First-principles data

At the RPBE//r²SCAN+rVV10 level, the reaction SiHCl(g) + H* → SiH2Cl* (insertion in a surface bond) at a surface Si atom on (111)-oriented Si surface capped with H atoms (calculated in a cell of 1.15 square nanometers) (remark: not checked against measurements) shows an adsorption energy before reaction (negative if bound) of -0.13 eV and a reaction energy (from the separated reactants to the product) of -1.82 eV.
According to RPBE//r²SCAN+rVV10, the reaction O-HfBr3* + H → O-HfBr2* + HBr (ligand's removal by a hydrogen atom; following O-H* + HfBr4 → O-HfBr3* + HBr; the grafted Hf is bonded to one O and one OH of the surface) on hydroxylated α-cristobalite SiO2(101) with 4.9 single silanols per nm² (cell cross-section 1.63 nm² parallel to the surface) (remark: not checked against measurements) has an adsorption energy before reaction (negative if bound) of 0.06 eV, a reaction energy (from the separated reactants to the separated products) of 0.32 eV, a reaction energy (from the separated reactants to the adsorbed products, before desorption) of 0.34 eV and a desorption energy of the gaseous product of -0.02 eV.